Calculated properties

Q: What does HSE give for Zn₃Hf₂ (0 0 1) [Cmcm] (6.3 Å thick)?
A: The work function is 4.30 eV.

Q: What does GGA-PBEsol give for Ta₃Zr₂Ge₄ (1 0 0) [P2₁/c] (13.0 Å thick)?
A: The work function is 4.60 eV.